Computed values

[ωB97M-V//ωB97X-D3(BJ)] gas-phase dissociative ionization e⁻ + InMe3(NCMe) → InMe3 + MeCN⁺ + 2 e⁻, NCMe: acetonitrile (remark: not checked against measurements): 0 K thermochemical threshold energy = 12.32 eV
[r2SCAN-D4//ωB97X-D3(BJ)] gas-phase dissociative electron attachment e⁻ + SiH3(OiPr) → SiH3⁻ + OiPr (remark: not checked against measurements): 0 K thermochemical threshold energy = 3.14 eV